[hybrid DFT (HSE06)] PbSnSSe (Pm), sheet, 1 layer: calculated smallest direct gap = 1.637 eV
[DFT (r2SCAN)] Ba3Na3AsSb2, (10-10)-oriented film, ≈7-Å-thick layer with the outermost Ba substituted by Sr, indices in the ordered crystal's lattice basis: calculated smallest direct gap = 0.507 eV
[DFT (LDA)] YHOSe (P21/m), (010) surface, film thickness 11.8 Å: calculated smallest direct gap = 2.400 eV
[hybrid DFT (HSE06)] CsAc2F7 (Cmmm), (100) surface, 7.8 Å film: calculated smallest direct gap = 7.390 eV
[DFT-PBEsol] GaAlN2 (P3m1), (11-20) surface, film thickness 6.3 Å: calculated smallest direct gap = 2.246 eV
[DFT-PBEsol] β-YF3-type ytterbium(III) fluoride, (010) surface, film thickness 13.5 Å (remark: 4f levels left out): calculated smallest direct gap = 6.923 eV
[GW (G0W0 from r2SCAN)] calcium hafnium sulfide (Pnma), (100) surface, film thickness 7.0 Å: calculated smallest direct gap = 3.907 eV
[hybrid DFT (HSE06)] Ga2NP (Pmc21), (110) surface, film thickness 9.1 Å: calculated smallest direct gap = 2.342 eV